DFT results

Experiment gives unstrained BiSe (P-3m1) a = 5.99 Å (298 K) and a density of 7.98 g/cm³. With PBE+D3(BJ), we obtain for nevskite (BiSe) [P-3m1] (-3% biaxial strain in the (0001) plane) an a of 4.095 Å, a cell length c of 23.49 Å, a ρ of 8.411 g/cm³, an average nearest-neighbour interatomic distance of 2.913 Å, a min. Se–1NN distance of 2.847 Å and a longest Se–X distance (X = first-shell neighbor) of 3.067 Å.